Compound; Symmetry; Theory; Result
monoclinic NiMgP₂O₇; P2₁/c; r2SCAN+U; "mh* along c 7.0 m₀; effective hole mass parallel to b 7.1 m₀"
infinite-layer FeSrO₂; P4/mmm; r2SCAN+U; mh (∥ ab) 0.58 m₀
monoclinic HgAg₂GeTe₃Se; Cm; r2SCAN+rVV10; "effective hole mass parallel to b 0.18 m₀; effective hole mass along a direction tilted 5° from the normal to the a–b plane 0.47 m₀; hole effective mass at 5° from the a axis 1.6 m₀"
orthorhombic ZnMgBaS₃; Cmcm; r2SCAN meta-GGA; "mh* along c 0.50 m₀; effective hole mass parallel to a 1.5 m₀; effective hole mass parallel to b 2.3 m₀"
monoclinic Cu₆TeSe₂; C2/c; r2SCAN meta-GGA; "mh* along [101̄] 0.22 m₀; effective hole mass along a direction tilted 21° from the normal to the a–b plane 0.77 m₀; effective hole mass parallel to b 5.3 m₀"
monoclinic Pb₄Te₃I₂; C2/m; r2SCAN+rVV10; "effective hole mass parallel to b 0.10 m₀; effective hole mass parallel to a 0.28 m₀; hole effective mass mh* normal to the (001) plane 7.3 m₀"
KNaCuBr3; P21/m; r2SCAN+rVV10; effective hole mass parallel to b 1.8 m₀
orthorhombic Fe₂Sr₃N₄; Pnna; r2SCAN meta-GGA; "effective hole mass parallel to b 1.7 m₀; mh* along c 2.8 m₀; effective hole mass parallel to a 3.2 m₀"
triclinic BaFe₂P₄O₁₄; P1̄; r2SCAN+U; "hole effective mass at 35° from the a axis 8.6 m₀; mh* (21° from b*) 12 m₀; hole band mass in a direction inclined at 22° to [001] 15 m₀"
monoclinic MnPbTlBr₅; C2/c; r2SCAN+U+rVV10; "hole band mass in a direction inclined at 5° to [001] 1.3 m₀; effective hole mass parallel to b 6.2 m₀; valence-band hole effective mass at an angle of 5° to the reciprocal axis a* 9.9 m₀"
monoclinic Cs₂GeW₃O₁₂; C2; r2SCAN meta-GGA; "hole effective mass at 17° from the a axis 1.4 m₀; effective hole mass along a direction tilted 17° from the normal to the a–b plane 3.6 m₀; effective hole mass parallel to b 4.4 m₀"
monoclinic (NH₄)₃Zr₂(SO₄)F₉·2H₂O; C2/m; r2SCAN+rVV10; "effective hole mass parallel to b 12 m₀; effective hole mass parallel to a 26 m₀"
monoclinic C₄H₁₄F₆N₂O₆P₂U₂; P2₁/c; r2SCAN+rVV10; "valence-band hole effective mass at an angle of 10° to the reciprocal axis a* 16 m₀; effective hole mass parallel to b 30 m₀"
monoclinic Al₂GaP₃; Cc; r2SCAN meta-GGA; "valence-band hole effective mass at an angle of 23° to the reciprocal axis a* 0.55 m₀; effective hole mass parallel to b 0.56 m₀; hole band mass in a direction inclined at 23° to [001] 0.56 m₀"
rhombohedral AlTl₂CsF₆; R3̄m; r2SCAN meta-GGA; mh (∥ ab) 1.3 m₀
Cs4HgSb2; R-3m; r2SCAN+rVV10; "mh (∥ ab) 1.5 m₀; mh* along c 1.4 m₀"
trigonal InTlGeF₆; P3m1; r2SCAN meta-GGA; "mh (∥ ab) 2.4 m₀; mh* along c 8.7 m₀"
monoclinic Ac₂PmCs₃Se₆; C2/m; r2SCAN+rVV10; "effective hole mass parallel to a 0.94 m₀; effective hole mass parallel to b 0.96 m₀; hole effective mass mh* normal to the (001) plane 3.2 m₀"
orthorhombic ScMg₂PN₄; Pmn2₁; r2SCAN meta-GGA; "effective hole mass parallel to b 2.5 m₀; effective hole mass parallel to a 3.9 m₀; mh* along c 5.0 m₀"
monoclinic C₈H₁₀N₁₆O₅; C2/c; r2SCAN+rVV10; "effective hole mass parallel to a 5.1 m₀; effective hole mass parallel to b 19 m₀"
CaSiN2; Pna21; r2SCAN meta-GGA; "mh* along c 1.1 m₀; effective hole mass parallel to a 2.0 m₀; effective hole mass parallel to b 2.8 m₀"
triclinic TlRbGeO₂S; P1̄; r2SCAN meta-GGA; "hole effective mass at 7° from the a axis 0.24 m₀; mh* (7° from b*) 6.4 m₀; effective hole mass along a direction tilted 8° from the normal to the a–b plane 35 m₀"
trigonal InYTeO₆; P312; r2SCAN meta-GGA; "mh (∥ ab) 8.7 m₀; mh* along c 4.9 m₀"
monoclinic K₃Rb₂Br₅; C2/m; r2SCAN+rVV10; "effective hole mass along a direction tilted 17° from the normal to the a–b plane 2.4 m₀; hole effective mass at 17° from the a axis 6.8 m₀; effective hole mass parallel to b 12 m₀"
monoclinic Re₂KRbO₈; C2/m; r2SCAN meta-GGA; "effective hole mass along a direction tilted 8° from the normal to the a–b plane 3.4 m₀; effective hole mass parallel to b 8.5 m₀; hole effective mass at 8° from the a axis 8.7 m₀"
NiSeO2; P1; r2SCAN+U; "hole effective mass at 5° from the a axis 1.1 m₀; hole effective mass at 9° from the b axis 3.5 m₀"
Ba2AtBrF2; P4mm; r2SCAN+rVV10; mh (∥ ab) 1.1 m₀
orthorhombic Na₃KCl₄; Cmmm; r2SCAN+rVV10; "effective hole mass parallel to a 3.1 m₀; mh* along c 3.9 m₀; effective hole mass parallel to b 4.0 m₀"
orthorhombic ZrAg₂BaS₄; I222; r2SCAN+rVV10; "mh* along c 0.32 m₀; effective hole mass parallel to a 0.53 m₀; effective hole mass parallel to b 0.54 m₀"
tetragonal PbSr₄Se₅; I4/m; r2SCAN+rVV10; "mh (∥ ab) 13 m₀; mh* along c 0.14 m₀"
K3FeIn2O6; C2/m; r2SCAN+U; "effective hole mass parallel to a 3.2 m₀; effective hole mass parallel to b 5.7 m₀; hole effective mass mh* normal to the (001) plane 31 m₀"
tetragonal RbNaS₂H₂; I4/m; r2SCAN meta-GGA; "mh (∥ ab) 1.6 m₀; mh* along c 27 m₀"